With r2SCAN, we obtain for the bcc W(110) / 1 atomic plane of rock-salt TiN(001) / bcc W(110) junction (layers named in order from the bottom, domain matching 15:12:15 in surface cells, strain within 2.2%, close-packed rows offset in azimuth by 8° then 8° relative to the preceding layer) (remark: an idealized interface; a layer is distorted or partly rebuilt; a lower structure may exist) a lower-interface interlayer spacing, W–TiN of 2.40 angstrom, a nearest-neighbor W-N distance (shortest) across the lower TiN/W interface of 2.04 angstrom and a nearest-neighbor W-Ti distance (shortest) across the lower TiN/W interface of 2.69 angstrom.
Calculations on AlMe2Cl adsorbed on GaN(0001), with three Cl for every four top Ga atoms (coverage 0.95 × 10¹⁴ cm⁻², molecular state) with ωB97M-V//r2SCAN+rVV10 (remark: not checked against measurements; the slab has an unscreened polarization field; counts from the monomer, though the vapour can be largely dimers; at best metastable, as a reacted form is lower in r2SCAN+rVV10; a bond of the surface opens) yield an E_ads (negative for stable adsorption) of -0.81 eV.
With LAK ΔSCF on r2SCAN geometries, we obtain for a Ga atom (with a share of the trapped electrons; neighbours O at 1.88, 1.90 and 1.98 Å; nearest metal Zn at 2.33 Å; 4.4 Å from the defect) at interstitial H (charge -1; as a hydroxyl; nearest metals Zn at 2.3 Å, Ga at 2.3 Å, Ga at 2.5 Å, Ga at 3.2 Å and Zn at 3.3 Å) in a-Ga-Zn-O (cation ratio Ga:Zn = 1:1) (remark: not checked against measurements; a learned potential made the glass; it may ionize in a larger cell; metals trap two of the electrons, and in HSE06 such forms are almost never as stable as charge +1; includes a lasting rearrangement of the glass; without the cell's charged background, about 0.2 eV higher per unit of positive charge) a ΔBE(Ga 2p) relative to the Ga mean in the defect-free film of -0.96 eV.
With r2SCAN, we obtain for rhenium on the hafnium site in monoclinic HfO2 (M_tot = 2 μ_B at q = +1, M_tot = 3 μ_B at q = 0) (remark: a lower electronic state was found; from an extrapolated curve; such barriers missed their lab check, and real ones can be far lower) a classical e⁻ capture barrier (CCD curve crossing, q_initial = +1) of 0.11 eV.
With HSE06 ΔSCF on r2SCAN+rVV10 geometries, we obtain for a surface Al atom (bonded to 3 O, and to N of the adsorbate; 0.4 Å above the adsorbate-free surface's top heavy atom) beside intact adsorbed SiMe3(NMe2) on clean α-Al2O3(0001) (surface concentration Γ = 0.73 nm⁻²) (remark: its lab check passed, but had no case like this) an aluminum 2p3/2 core-electron binding energy shift (ΔCEBE) from the same level in the substrate of -0.50 eV.
With LAK on r2SCAN geometries, we obtain for an O atom (bonded to 1 In, 1 Ga and 1 Zn; 3.36 Å from the defect) at an O vacancy (charge +2; the missing O was bonded to 2 Ga and 2 Zn; nearest metals Zn at 1.8 Å, Zn at 2.5 Å, Ga at 2.5 Å, Ga at 2.6 Å and Zn at 3.5 Å) in amorphous InGaZnO4 of low density (5.24 g/cm³) (remark: such values missed their lab check; a learned potential made the glass; includes a lasting rearrangement of the glass) a ¹⁷O QCC (C_Q) of 4.99 MHz.
With ωB97M-V//ωB97X-D3(BJ), we obtain for the gas-phase dissociative ionization e⁻ + HCOCl → ClCO + H⁺ + 2 e⁻ (remark: not checked against measurements) a thermodynamic threshold (T = 0 K) of 17.32 eV.
With r2SCAN, we obtain for the Σ55 (9-52)[11-2] symmetric tilt grain boundary in fcc Al a r_void,max (void center to nearest nucleus) of 2.29 angstrom.
With r2SCAN+rVV10, we obtain for (Li, Ta)-codoped w-AlN with Li on 4.17% and Ta on 4.17% of cation sites (σ = 0, single SQS configuration, Al44Li2Ta2N48) a volume per cation of 21.08 Å^3, a c/a ratio of 1.590 and an average internal parameter u of 0.3836.
Calculations on gaseous CFClBr2 (name: dibromochlorofluoromethane) with r2SCAN-D4//ωB97X-D3(BJ) (remark: not checked against measurements) yield an adiabatic IP (cation undergoes rearrangement) of 10.10 eV, a VEA of 0.42 eV, an EA_adiab of 1.59 eV and an anion vertical detachment energy of 2.86 eV.
Calculations on H2O adsorbed on a full inhibitor layer of chlorotrimethylsilane (bound by SiMe3Cl → SiC3H9* + Cl*; 2.0 per nm²) on clean W(110) surface (lateral cell area 1.48 nm², under 10 Pa of gas) with transition-state theory on r2SCAN+rVV10 (remark: this method missed its lab check on layers' densities and losses; includes a rearrangement of the surface) yield a log10 of the fractional coverage of physisorbed or chemisorbed intact molecules in equilibrium with the gas at 250 °C, not counting reactions of -6.3.
Calculations on a free-standing (010) film of 6 cation layers cut from polar orthorhombic (Pca21) Hf0.5Zr0.5O2 (polar axis c, Hf and Zr in alternate planes, at +1.5% biaxial strain, bare) with r2SCAN on r2SCAN+rVV10 geometries (remark: not checked against measurements; it may have no barrier to the lower form; only metastable) yield an E_surf (mean of both faces, relative to the equally strained crystal) of 1.9 J/m2, an excess energy over the strain-free bulk monoclinic polymorph (P21/c) of 602.4 meV per cation and an absolute difference in E_vac between the top and bottom surfaces of 0.00 eV.
With rev-vdW-DF2, we obtain for NO* on Al/Sc-terminated Al3Sc(111) (1.16 nm² of surface per periodic cell) a work function at a coverage of 0.9 per nm² of 4.76 eV, an average Bader charge per adsorbate at a coverage of 0.9 nm⁻² of -1.98 e, a work function at a coverage of 3.4 per nm² of 5.83 eV and an average Bader charge per adsorbate at a coverage of 3.4 nm⁻² of -1.95 e.
Calculations on a free pair of neutral cobalt and gold atoms (lowest-energy state found, separate α and β spatial orbitals) with scalar-relativistic r2SCAN yield a difference between the numbers of majority- and minority-spin electrons at 0.8 Å of 0.00, a difference between the numbers of majority- and minority-spin electrons at 0.9 Å of 0.00, a difference between the numbers of majority- and minority-spin electrons at 1 Å of 2, a difference between the numbers of majority- and minority-spin electrons at 1.2 Å of 4, a difference between the numbers of majority- and minority-spin electrons at 1.3 Å of 2 and a difference between the numbers of majority- and minority-spin electrons at 1.6 Å of 2.
Calculations on CNHC adsorbed on Ni(111) with rev-vdW-DF2 yield a smallest bond length between C of the adsorbate and Ni of the surface of 1.83 angstrom, a smallest bond length between N of the adsorbate and Ni of the surface of 2.19 angstrom, a C–N bond length in the adsorbate of 1.41 angstrom and a N–H bond length in the adsorbate of 1.03 angstrom.
With harmonic transition-state theory on rev-vdW-DF2, we obtain for the dissociation of adsorbed Ni(CO)4 into adsorbed Ni(CO)3 and CO on Ni/Si-terminated NiSi(010) (lattice parameters b < a < c) (remark: this method missed its lab check on barriers; it probably has a faster way to split) a base-10 logarithm of the forward reaction rate constant in s⁻¹ at 200 °C of 10.1, a base-10 logarithm of the forward reaction rate constant in s⁻¹ at 300 °C of 10.6, a base-10 logarithm of the forward reaction rate constant in s⁻¹ at 400 °C of 10.9, a log10 of the reverse rate constant in s⁻¹ at 300 °C, per site at unit coverages of 2.6 and a log10 of the reactive sticking coefficient at 300 °C of 0.0.
With TASK, we obtain for LuRh3B2 (space group P6/mmm) (remark: not checked against measurements) a G/A (ballistic) across (0001) of 0.979 ×10¹⁵ S/m², a G/A (ballistic) across (10-10) of 0.320 ×10¹⁵ S/m², a G/A (ballistic) across (11-20) of 0.325 ×10¹⁵ S/m², a G/A (ballistic) across (10-11) of 0.834 ×10¹⁵ S/m² and an orientation-averaged ballistic conductance per unit area of 0.595 ×10¹⁵ S/m².
Calculations on tetragonal LiGe (lithium germanide) (space group No. 88) (structure optimized with r2SCAN) with HSE06 + Boltzmann transport with a constant mean free path (remark: not checked against measurements; its Fermi surface is small, so slight doping could change this greatly) yield a transverse orbital magnetoresistance Δρ/ρ at Bλ = 100 T nm (averaged over three axes) of 4.2 %, a transverse orbital magnetoresistance Δρ/ρ at Bλ = 1000 T nm (averaged over three axes) of 210 %, an orbital Δρ/ρ (B ∥ I, three-axis average, Bℓ = 100 T nm) of 1.5 % and an orbital Δρ/ρ (B ∥ I, three-axis average, Bℓ = 1000 T nm) of 20 %.
Calculations on the initial uptake of tetrakis(dimethylamido)hafnium after the inhibitor butanal (100 Pa; a layer with a one-molecule gap in each cell wherever it stays) on bare tungsten(110) versus amorphous HfO2, OH coverage 6.7 nm⁻² (partial pressure of the precursor: 10 Pa) with transition-state theory on r2SCAN+rVV10 (no better than guessing on published processes) (remark: this method missed its lab check on sticking probabilities; first steps on ideal surfaces, not a film's selectivity; one patch of a glass that a learned potential made; the limits are for a further step that takes 1 s or no time; this approach missed its lab check on selectivity; uptake on HfO2 is rough; uptake on W(110) may be too high) yield a lower bound on log10(r_uptake on W(110) / r_uptake on HfO2) at 150 °C of -4.1, a lower bound on log10(r_uptake on W(110) / r_uptake on HfO2) at 250 °C of -5.4, a lower bound on log10(r_uptake on W(110) / r_uptake on HfO2) at 350 °C of -6.2, a maximum log10 ratio of uptake rates, W(110) over HfO2, at 150 °C (upper bound) of -1.2, a maximum log10 ratio of uptake rates, W(110) over HfO2, at 250 °C (upper bound) of -3.0 and a maximum log10 ratio of uptake rates, W(110) over HfO2, at 350 °C (upper bound) of -4.3.
With RPBE on r2SCAN geometries, we obtain for silver hopping between interstitial positions in tetragonal MoSi2 (molybdenum silicide) (space group No. 139) (remark: not checked against measurements; may not be converged with the cell's size) a formation energy of the highest transition state for Ag migration, referenced to bulk Ag of 8.78 eV.
Calculations on a Ga atom (neighbours O at 1.82, 1.86 and 1.93 Å; nearest metal Ga at 3.13 Å; 1.81 Å from the defect) with the most spin in its sphere at an O vacancy (charge +1; the missing O was bonded to 3 Ga; nearest metals Ga at 1.8 Å, Ga at 2.0 Å, Ga at 2.3 Å, Ga at 3.2 Å and Ga at 3.7 Å) in amorphous Ga-Zn oxide (Ga:Zn = 5:1) with r2SCAN (remark: not checked against measurements; a learned potential made the glass; this method's Ga and In couplings were 30 to 70% too small in two measured radicals; the isotropic part lacks core polarization; this form is never the stable one in HSE06) yield an A_iso(⁶⁹Ga) of 2371 MHz, a ⁶⁹Ga hyperfine tensor principal component with the smallest absolute value of 2300 MHz, a ⁶⁹Ga hyperfine principal value (intermediate in magnitude) of 2302 MHz and a principal ⁶⁹Ga hyperfine coupling constant of largest magnitude of 2513 MHz.
With r2SCAN+rVV10, we obtain for a free-standing ZrO2 slab (parent phase: tetragonal P42/nmc, orientation: (101), cation layers: 5) (indexing cell: 3.6 × 3.6 × 5.2 Å, adsorbate: O (as peroxide), coverage per face: 4 O per 45 Å² cell) (remark: not checked against measurements) a ⟨M–O⟩ bond length of 3-coordinated O at the lower-vacuum-level termination of 2.10 angstrom, an average Bader charge of O bonded to 3 cations at the surface with the lower vacuum level of -1.29 e, a ⟨M–O⟩ bond length of 4-coordinated O at the lower-vacuum-level termination of 2.18 angstrom, an average Bader charge of O bonded to 4 cations at the surface with the lower vacuum level of -1.35 e, a mean bond length of peroxide O bound to 2 cations (at the face with the lower vacuum level) of 2.19 Å and a mean Bader charge of peroxide O bound to 2 cations (at the face with the lower vacuum level) of -0.65 e.
Calculations on a shorted capacitor of polar (Pca21) Hf0.5Zr0.5O2 (111) between Ru(0001) electrodes (6 cation planes thick, ordered alloy, hcp Ru strained to fit the film, abrupt single-domain model, polarization counted from cubic fluorite, with 1/2 O added and 1/2 H added for each outermost cation at its top interface) with LDA on r2SCAN+rVV10 geometries (remark: not checked against measurements; such voltages were far off in lab checks, mostly with the wrong sign) yield a built-in bias from the top-minus-bottom electron barrier difference at zero electric displacement of 0.34 V.
Calculations on TiCl2* + H* → TiCl* + HCl* on the Si-terminated TiSi(210) surface (b < c < a) with harmonic transition-state theory on RPBE//rev-vdW-DF2 (remark: a stray imaginary mode, so a lower structure may lie near; no saddle was found on the path) yield a log10 of the forward rate constant in site⁻¹ s⁻¹ at 200 °C and unit coverages of -9.6, a log10 of the forward rate constant in site⁻¹ s⁻¹ at 300 °C and unit coverages of -5.0, a log10 of the forward rate constant in site⁻¹ s⁻¹ at 400 °C and unit coverages of -1.8 and a log10 of the reverse rate constant in s⁻¹ at 300 °C, per site at unit coverages of 12.4.
Calculations on acetylacetone (enol) adsorbed on H/O/TiN(111) with a full O layer on the next-layer N sites and an H:O ratio of 1:3, H sitting on O (lateral cell area 0.93 nm², under 10 Pa of gas) with transition-state theory on rev-vdW-DF2//r2SCAN+rVV10 (remark: not checked against measurements) yield a log10 of the fractional coverage of physisorbed or chemisorbed intact molecules in equilibrium with the gas at 250 °C, not counting reactions of -5.4.
Calculations on an intermediate in the gas-phase ligand-exchange reaction Al(CH3)3 + AlH3 → AlH(CH3)2 + AlH2(CH3) (S = 0, new bonds formed and old bonds not yet broken) with ωB97X-D3(BJ) yield a d(Al–C) for the bond formed by the reaction of 2.11 angstrom and a Mayer bond order (MBO) of the Al–C bond created during the reaction of 0.63.
With HSE06 ΔSCF on r2SCAN+rVV10 geometries, we obtain for a surface Si atom (bonded to 3 Si, and to Hf of the adsorbate; 0.2 Å below the adsorbate-free surface's top heavy atom; one of 2 alike) beside the adsorbed product of the step HfCl4 → HfCl3* + Cl* on bare Si(100) slab with p(2×2) dimer buckling (surface concentration Γ = 0.85 nm⁻²) (remark: its lab check passed, but had no case like this; the product may have lower forms) a Si 2p3/2 core-electron binding energy (CEBE) from the adsorbate-free substrate's vacuum level on a scale anchored to one measured line of 103.78 eV and a silicon 2p3/2 core-electron binding energy shift (ΔCEBE) from the same level in the substrate of -0.52 eV.
Calculations on CHCHCCH* on Si-terminated IrSi(011) (setting with b < a < c) with rev-vdW-DF2 yield a net Bader charge of the adsorbate of -1.51 e, a ΔΦ (after minus before adsorption) at one adsorbate per 1.57 nm² of -0.20 eV and a wavenumber of the stiffest harmonic adsorbate mode of 3064 1/cm.
With HSE06 on r2SCAN geometries, we obtain for a Zn atom (neighbours O at 1.97, 2.02, 2.02 and 2.22 Å; H at 1.67 Å; nearest metal Zn at 2.86 Å; 1.67 Å from the defect) at interstitial H (charge 0; as H on metal; nearest metals Zn at 1.7 Å, Zn at 1.7 Å, Zn at 2.6 Å, Zn at 2.8 Å and Zn at 2.9 Å) in amorphous In-Zn oxide (In:Zn = 1:5) (remark: a learned potential made the glass; this form is never the stable one in HSE06) a s-projected atomic spin population (PAW sphere) of -0.009 electrons, a l = 1 projected spin population in the atom's PAW augmentation sphere of 0.009 electrons and a local d spin magnetization in the PAW sphere of 0.072 electrons.
Calculations on N-doped amorphous In-Ga-O (one N_O, In:Ga = 1:5) (site: O, original bonds: O–Ga 1.87 Å, O–Ga 1.91 Å, O–Ga 1.92 Å) with HSE06 (remark: a learned potential made the glass; not checked against measurements, and a related check on crystals missed; a single hole may be bound too weakly; one site in one model) yield a (0/+) donor level below the conduction band of 0.79 eV, a (−/0) acceptor level below the conduction band of 0.64 eV, a (0/+) donor level above the valence band of 2.40 eV and a (−/0) acceptor level above the valence band of 2.55 eV.
Calculations on the dissociative attachment of a free electron to GeCl2I2 (gas phase, products GeCl2I⁻ and I) with CCSD(T)//ωB97X-D3(BJ) (remark: not checked against measurements) yield a thermodynamic threshold (T = 0 K) of -1.39 eV.
Calculations on Sc3MgRu2 (space group P4/mmm) (r2SCAN structure) with LAK + Boltzmann transport with a constant mean free path (remark: the same calculation in r2SCAN missed its lab check) yield an ordinary Hall effect (OHE) coefficient in a weak a-axis magnetic field at 295 K (negative for electrons) of 4.78 ×10⁻¹⁰ m³/C, a R_H (ordinary, B → 0, B ∥ c, T = 295 K, negative if electron-like) of -0.142 ×10⁻¹⁰ m³/C and an ordinary Hall effect (OHE) coefficient averaged over orientations at 295 K (weak field, negative for electrons) of 3.14 ×10⁻¹⁰ m³/C.